First-principles data

Calculations on B(C) in AlNb3CN3 (Pmm2) (1 out of 4) with DFT (PBE) yield a substitution energy of 0.6 eV.
Calculations on Bi(Se) (site 6 of 6) in ordered Sn0.125Ge0.875Se (Cm) (1 out of 16) with optB88-vdW (remark: doubtful: it includes the strain energy of another functional's geometry) yield a substitution energy of 2.0 eV.
Calculations on O substituting for N (next to 4 Hf and 2 Zr) in Hf3ZrN4 (Pm-3m) (1 in 16) with AM05 (remark: doubtful: it includes the strain energy of another functional's geometry) yield a substitution energy of -0.8 eV.
Calculations on Bi substituting for Mg (site 1 of 2) in Mg2TiGeO6 (R3) (1 in 8) with DFT (r2SCAN) (remark: doubtful: it includes the strain energy of another functional's geometry) yield a substitution energy of 6.5 eV.
Calculations on O(F) in PbF2 (R-3m) (-3% biaxial strain in the (111) plane, 1/16 doping) with DFT (PBEsol) (remark: doubtful) yield a substitution energy of 3.4 eV.
With DFT (PBE), we obtain for Sn(Zr) (site 1 of 2) in ordered Hf0.25Zr0.75O2 (Amm2) (1 out of 6) a substitution energy of 5.8 eV.
With DFT (r2SCAN), we obtain for Al(Si) (next to 2 Ge and 2 Si) in ordered Si0.5Ge0.5 (I-4m2) (1 out of 15) a substitution energy of 0.6 eV.
Calculations on Si substituting for Al in ScAlN2 (R-3m) (1 in 8) with DFT (r2SCAN) (remark: doubtful) yield a substitution energy of 1.9 eV.
With DFT (PBE), we obtain for potassium replacing rubidium in orthorhombic RbCdScN2 (Pmm2, No. 25) (1/6 substitution) a substitution energy of 0.0 eV.
With DFT (PBE), we obtain for Cl(S) in sphalerite (ZnS) (1 out of 16) a substitution energy of 1.5 eV.
Calculations on Sb(Ge) (site 1 of 2) in GeSi2N4 (Pm) (1 out of 4) with DFT (PBE) (remark: doubtful) yield a substitution energy of 4.2 eV.
Calculations on Mn(Fe) in FeBi2ScO6 (R3) (1 out of 4) with DFT (PBEsol) (remark: not the ground state) yield a substitution energy of -1.0 eV.
With WC, we obtain for Cl(O) (next to 3 Cd and 1 Zn) in ordered Cd0.5Zn0.5O (R3m) (1 out of 14) a substitution energy of 1.2 eV.
Calculations on P(Se) (site 4 of 4) in SnSSe (Cm) (1 out of 8) with PBE+D3(BJ) yield a substitution energy of 1.7 eV.
With rev-vdW-DF2, we obtain for Cl(I) in demicheleite-(I) (BiSI) (1 out of 8) a substitution energy of -0.4 eV.
Calculations on P(S) (site 1 of 3) in BeCd5S3Se3 (P3m1) (1 out of 12) with RPBE (remark: doubtful: it includes the strain energy of another functional's geometry) yield a substitution energy of 2.0 eV.
Calculations on Si(Al) in Al2CdS4 (I41/amd) (1 out of 8) with rSCAN (remark: doubtful: it includes the strain energy of another functional's geometry) yield a substitution energy of 3.1 eV.
Calculations on Ge(Al) (next to 8 Al and 4 Ga) in ordered Ga0.5Al0.5 (Pm) (1 out of 16) with DFT (r2SCAN) yield a substitution energy of 0.5 eV.
With r²SCAN+D3(BJ), we obtain for Zn substituting for Ga (site 4 of 4) in Ga4Te3S (P1) (1 in 16) a substitution energy of 0.7 eV.
Calculations on B(C) in InZrMgC (P-6m2) (1 out of 8) with DFT (LDA) (remark: doubtful: the cell isn't fully relaxed) yield a substitution energy of 0.8 eV.
Calculations on As(Se) in Sn2SeO3 (R-3m) (1 out of 4) with LAK (remark: doubtful: it includes the strain energy of another functional's geometry) yield a substitution energy of 2.2 eV.
With DFT (PBE), we obtain for W substituting for Hf in HfTiSi4 (F222) (1 in 6) a substitution energy of 0.4 eV.
Calculations on I(S) in WNbS2Se2 (P-6m2) (1 out of 8) with PBE+D3(BJ) yield a substitution energy of 1.5 eV.
Calculations on Mg(Al) in zinc-blende AlAs (F-43m) (1 out of 16) with revPBE (remark: doubtful: it includes the strain energy of another functional's geometry) yield a substitution energy of 0.8 eV.
With DFT (LDA), we obtain for In(Si) in ZnMgSiO4 (Imma) (1 out of 8) (remark: doubtful: it includes the strain energy of another functional's geometry) a substitution energy of 4.9 eV.
Calculations on Hf(Ta) in Ta2O5 (Pbam) (1 out of 8) with PET-OMat-S+D3(BJ) (machine-learned potential) yield a substitution energy of 0.3 eV.
With PET-OMat-S+D3(BJ) (machine-learned potential), we obtain for Bi(Sn) (site 2 of 2) in ordered Sn0.5Ge0.25Si0.25O2 (Pmmm) (1 out of 8) a substitution energy of 3.2 eV.
Calculations on Sb(Sn) (site 1 of 2) in ordered Sn0.75Ge0.25O2 (Immm) (1 out of 6) with r²SCAN+D3(BJ) (remark: doubtful: it includes the strain energy of another functional's geometry) yield a substitution energy of 2.0 eV.
Calculations on Hf substituting for Ta in MgTa2O6 (P42/mnm) (1 in 8) with DFT (PBE) (remark: doubtful: it includes the strain energy of another functional's geometry) yield a substitution energy of 0.6 eV.
With DFT (PBEsol), we obtain for Sn(Ga) (site 2 of 3) in Ga3AsP2 (P21) (1 out of 12) (remark: doubtful) a substitution energy of 1.4 eV.
With DFT (PBEsol), we obtain for As(Te) in ordered CdSe0.5Te0.5 (P-4m2) (-2.4% biaxial strain in the (001) plane, 1/8 doping) (remark: doubtful) a substitution energy of 1.3 eV.
With SCAN, we obtain for In(Cd) (next to 6 Se) in Cd3SSe2 (P-3m1) (1 out of 12) (remark: doubtful: it includes the strain energy of another functional's geometry) a substitution energy of -0.1 eV.